| crystal | space group | method | calculated band gap [eV] |
|---|---|---|---|
| KBa6GdZr2Ti6O24 | Cm | HSE06 | 3.9 |
| RuZrB | Pmma | PBEsol | 0.0 |